ωB97M(2) with measured sublimation enthalpies and rev-vdW-DF2's formation energy of the solid predicts that the reaction Co(iPr-dad)2(g) + 2 SiH4(g) → CoSi2(s) + 4 CH3CCH(g) + 4 HCN(g) + 10 H2(g) (iPr-dad: 1,4-diisopropyl-1,4-diazabutadiene) (remark: the same calculation in ωB97M-V missed its lab check) has a ΔH_rxn(298 K) of 11.90 eV.
ωB97M-V with measured sublimation enthalpies predicts that the reaction Ru(hfac)2(CO)2(g) + 5/2 CH3OH(g) + 6 O2(g) → Ru(s) + 6 CO2(g) + 17/2 CO(g) + 12 HF(g) (hfac: hexafluoroacetylacetonate) (remark: this method missed its lab check) has a ΔH_rxn(298 K) of -24.81 eV.
ωB97M-V with measured sublimation enthalpies and rev-vdW-DF2's formation energy of the solid gives the reaction 9 Cu(P(CH3)3)(acac)(g) + 9 [Al(CH3)2Cl]2(g) → Cu9Al4(s) + 9 Al(acac)Cl2(g) + 5 Al(CH3)3(g) + 9 P(CH3)3(g) + 21 CH3(g) (acac: acetylacetonate) (remark: this method missed its lab check) a ΔH_rxn(298 K) of 25.71 eV.
ωB97M(2) with measured sublimation enthalpies predicts that Mo(s) growth from the gas-phase reactants Mo(CH₂CHCHCH₂)₃ + 3 H₂ with 6 C₂H₄ as the gaseous by-product (remark: the same calculation in ωB97M-V missed its lab check) has a ΔH_rxn(298 K) of -0.09 eV.
CCSD(T) with measured sublimation enthalpies predicts that the reaction 1/2 [Cu(Me-amd)]2(g) + 1/4 O2(g) → Cu(s) + 2/3 HMe-amd(g) + 1/3 CH3NC(CH3)NCO(g) + 1/6 H2O(g) (HMe-amd: N,N'-dimethylacetamidine, Me-amd: N,N'-dimethylacetamidinate) has a ΔH_rxn(298 K) of -0.83 eV.
ωB97M-V with measured sublimation enthalpies gives the reaction Pt(CH3)2(cod)(g) + (CH3)3CNH2(g) → Pt(s) + CH3C(CH2)NH2(g) + 11/2 C2H4(g) (cod: 1,5-cyclooctadiene) (remark: this method missed its lab check) a ΔH_rxn(298 K) of 2.76 eV.
CCSD(T) with measured sublimation enthalpies and rev-vdW-DF2's formation energy of the solid predicts that Mo₅Si₃ deposition via 5 Mo(C₆H₆)₂(g) + 6 SiH₃Cl(g) → Mo₅Si₃(s) + 10 C₆H₆(g) + 3 SiCl₂(g) + 9 H₂(g) has a ΔH_rxn(298 K) of -7.70 eV.
ωB97M(2) with measured sublimation enthalpies gives the reaction RhH(PF3)4(g) + 9/2 O3(g) → Rh(s) + 4 POF3(g) + 9/2 O2(g) + 1/2 H2O(g) (remark: the same calculation in ωB97M-V missed its lab check) a ΔH_rxn(298 K) of -19.28 eV.
ωB97M-V with measured sublimation enthalpies predicts that the reaction Ir(hfac)(CO)2(g) + Zn(C2H5)2(g) → Ir(s) + Zn(C2H5)(hfac)(g) + C2H4(g) + 2 CO(g) + 1/2 H2(g) (hfac: hexafluoroacetylacetonate) (remark: this method missed its lab check) has a ΔH_rxn(298 K) of 0.30 eV.
CCSD(T) with measured sublimation enthalpies and rev-vdW-DF2's formation energy of the solid gives the reaction WCl₅(gas) + 9/2 SiH₃N(CH₃)₂(gas) ⟶ WSi₂(solid) + 9/2 HN(CH₃)₂(gas) + 5/2 SiCl₂(gas) + 9/2 H₂(gas) a ΔH_rxn(298 K) of -0.14 eV.
ωB97M-V with measured sublimation enthalpies and rev-vdW-DF2's formation energy of the solid gives the reaction Ni(iPr-amd)2(g) + Al(C2H5)3(g) → NiAl(s) + 2 CH3CH(CH3)NC(CH3)NC(CH3)CH3(g) + 3 C2H4(g) + 5/2 H2(g) (iPr-amd: N,N'-diisopropylacetamidinate) (remark: this method missed its lab check) a ΔH_rxn(298 K) of 1.82 eV.
CCSD(T) with measured sublimation enthalpies and rev-vdW-DF2's formation energy of the solid predicts that the reaction MoH2Cp2(g) + 2 SiH4(g) → MoSi2(s) + 10/3 C2H2(g) + 10/3 CH4(g) has a ΔH_rxn(298 K) of 0.47 eV.
CCSD(T) with measured sublimation enthalpies and rev-vdW-DF2's formation energy of the solid gives the reaction ScCp3(g) + 3/2 [AlI3]2(g) + 6 H2(g) → Al3Sc(s) + 3 CpH(g) + 9 HI(g) a ΔH_rxn(298 K) of 11.86 eV.
ωB97M-V with measured sublimation enthalpies and rev-vdW-DF2's formation energy of the solid gives the reaction 3 Cu(P(CH3)3)Cp(g) + 3/2 [Al(CH3)2Cl]2(g) → Cu3Al(s) + Al(CH3)2Cp(g) + AlCl3(g) + 2 CpH(g) + 3 P(CH3)3(g) + 2 C2H4(g) + H2(g) (remark: this method missed its lab check) a ΔH_rxn(298 K) of 2.88 eV.
ωB97M(2) with measured sublimation enthalpies and rev-vdW-DF2's formation energy of the solid gives the reaction 1/2 [RuCl2(CO)3]2(g) + 7 AlH3(N(CH3)3)(g) → RuAl6(s) + AlHCl2(g) + 7 N(CH3)3(g) + 3 CO(g) + 10 H2(g) (remark: the same calculation in ωB97M-V missed its lab check) a ΔH_rxn(298 K) of -0.25 eV.
ωB97M(2) with measured sublimation enthalpies and rev-vdW-DF2's formation energy of the solid predicts that the reaction 2 NiCp(NO)(g) + 3/2 [AlCl3]2(g) + 15/2 H2(g) → Ni2Al3(s) + 2 CpH(g) + N2(g) + 9 HCl(g) + 2 H2O(g) (remark: the same calculation in ωB97M-V missed its lab check) has a ΔH_rxn(298 K) of 3.89 eV.
CCSD(T) with measured sublimation enthalpies and rev-vdW-DF2's formation energy of the solid gives the reaction Ti(N(CH3)2)3Cp(g) + 1/3 Si3H8(g) → TiSi(s) + 3 CH3NCH2(g) + 5/2 C2H4(g) + 1/3 H2(g) a ΔH_rxn(298 K) of 3.57 eV.
CCSD(T) with measured sublimation enthalpies and rev-vdW-DF2's formation energy of the solid predicts that the reaction Ti(C₆H₆)₂(g) + 4 SiH₂I₂(g) → TiSi₂(s) + 2 C₆H₆(g) + 2 SiI₄(g) + 4 H₂(g) has a ΔH_rxn(298 K) of -1.99 eV.
CCSD(T) with measured sublimation enthalpies and rev-vdW-DF2's formation energy of the solid gives the reaction 2 Ni(Me-amd)2(g) + 3 SiH2I2(g) → Ni2Si(s) + 2 SiI3N(C(CH3)(NCH3))(CH3)(g) + 2 HMe-amd(g) + 2 H2(g) (HMe-amd: N,N'-dimethylacetamidine, Me-amd: N,N'-dimethylacetamidinate) a ΔH_rxn(298 K) of -5.29 eV.
ωB97M(2) with measured sublimation enthalpies gives the reaction Ni(Me-amd)2(g) + 4 NH3(g) → Ni(s) + 8 HCN(g) + 11 H2(g) (Me-amd: N,N'-dimethylacetamidinate) (remark: the same calculation in ωB97M-V missed its lab check) a ΔH_rxn(298 K) of 12.39 eV.
ωB97M-V with measured sublimation enthalpies and rev-vdW-DF2's formation energy of the solid predicts that the reaction 2 Ta(CH3)3Cl2(g) + 13/4 [AlH(CH3)2]2(g) → Ta2Al(s) + 3/2 Al(CH3)3(g) + 4 Al(CH3)2Cl(g) + 13/2 CH4(g) (remark: this method missed its lab check) has a ΔH_rxn(298 K) of -6.15 eV.
ωB97M-V with measured sublimation enthalpies and rev-vdW-DF2's formation energy of the solid predicts that the reaction 2 [AlH(CH3)2]2(g) + 1/3 [CuI]3(g) → CuAl(s) + 2 Al(CH3)3(g) + Al(CH3)2I(g) + 2 H2(g) (remark: this method missed its lab check) has a ΔH_rxn(298 K) of 0.02 eV.
CCSD(T) with measured sublimation enthalpies and rev-vdW-DF2's formation energy of the solid predicts that Ti₅Si₃ deposition via 5 Ti(CH₃)Cl₃(g) + 21 SiH₃Cl(g) → Ti₅Si₃(s) + 18 SiH₂Cl₂(g) + 11 H₂(g) + 5 CH₄(g) has a ΔH_rxn(298 K) of -6.75 eV.
ωB97M-V with measured sublimation enthalpies gives the reaction WCl6(g) + 3 CH3CH(CH3)OH(g) → W(s) + 3 CH3C(CH3)O(g) + 6 HCl(g) (remark: this method missed its lab check) a ΔH_rxn(298 K) of 1.32 eV.
ωB97M(2) with measured sublimation enthalpies and rev-vdW-DF2's formation energy of the solid predicts that the reaction RhH(PF3)4(g) + Al(N(CH3)2)3(g) → RhAl(s) + HN(CH3)2(g) + 4 PF3(g) + 2 CH3NCH2(g) + H2(g) (remark: the same calculation in ωB97M-V missed its lab check) has a ΔH_rxn(298 K) of 3.12 eV.
ωB97M-V with measured sublimation enthalpies and rev-vdW-DF2's formation energy of the solid predicts that the reaction 2 AlH(CH3)2(g) + RuO4(g) → RuAl2(s) + 4 CO(g) + 7 H2(g) (remark: this method missed its lab check) has a ΔH_rxn(298 K) of -5.89 eV.
ωB97M(2) with measured sublimation enthalpies and rev-vdW-DF2's formation energy of the solid gives the reaction 5 Ni(CH2CHCH2)Cp(g) + 8 AlI3(g) + 5/2 H2(g) → Ni5Al3(s) + 5 AlCp(g) + 5 C2H2(g) + 12 I2(g) + 5 CH4(g) (remark: the same calculation in ωB97M-V missed its lab check) a ΔH_rxn(298 K) of 32.99 eV.
CCSD(T) with measured sublimation enthalpies and rev-vdW-DF2's formation energy of the solid predicts that the reaction Ni(tmeda)Cl2(g) + 11 AlH(CH3)2(g) → NiAl3(s) + 6 Al(CH3)3(g) + 2 Al(CH3)2Cl(g) + tmeda(g) + 11/2 H2(g) (tmeda: tetramethylethylenediamine) has a ΔH_rxn(298 K) of -7.43 eV.
CCSD(T) with measured sublimation enthalpies and rev-vdW-DF2's formation energy of the solid gives the reaction 1/2 [ScBr3]2(g) + 4 SiCl4(g) + 7/2 H2(g) → ScSi(s) + 3 SiBrCl3(g) + 7 HCl(g) a ΔH_rxn(298 K) of 6.74 eV.